Simulation summary

InSb$_{3}$Se$_{2}$Te$_{4}$ in Pm was studied in rev-vdW-DF2, where its formation energy per atom equals -0.19 eV per atom.
Within HSE, In$_{3}$Se$_{2}$S$_{2}$ in C2/m (remark: doubtful: it includes the strain energy of another functional's geometry) is found to have a formation energy per atom of -0.58 eV per atom.
SbSeO in C2 was studied in HSE06+D3(BJ) (remark: doubtful: it includes the strain energy of another functional's geometry), where its formation energy per atom equals -0.69 eV per atom.
Sn2PtS6 in C2/m was studied in LDA (remark: doubtful: it includes the strain energy of another functional's geometry), where its formation energy per atom equals -0.54 eV per atom.
Pd$_{8}$In intermetallic in I4/mmm was studied in HSE, where its formation energy per atom equals -0.32 eV per atom.
ZrV$_{2}$Ga$_{4}$ intermetallic in I4/mmm was studied in GGA-PBEsol, where its formation energy per atom equals -0.46 eV per atom.
Within HSE, Rb2PdH4 in I4/mmm is found to have a formation energy per atom of -0.35 eV per atom.
titanium gallium nitride (Ti$_{3}$GaN) in P4/mbm was studied in PET-OMAD-S (machine-learned potential), where its formation energy per atom equals -1.11 eV per atom.
Within MS2, ordered Ti$_{3}$Mo$_{0.5}$W$_{1.5}$Rh in I4mm (remark: doubtful: it includes the strain energy of another functional's geometry) is found to have a formation energy per atom of -0.28 eV per atom.
Within r2SCAN+D3(BJ), barium gold oxide (BaAuO$_{2}$) in P6$_{3}$/mmc is found to have a formation energy per atom of -1.48 eV per atom.
Within r²SCAN, W$_{3}$NbMo$_{2}$Pt$_{2}$ intermetallic in I2$_{1}$2$_{1}$2$_{1}$ (remark: doubtful: it includes the strain energy of another functional's geometry) is found to have a formation energy per atom of -0.05 eV per atom.
Within GGA-PBEsol, ordered Ga$_{0.125}$Al$_{0.875}$Sb$_{0.5}$As$_{0.5}$ in Pmm2 is found to have a formation energy per atom of -0.23 eV per atom.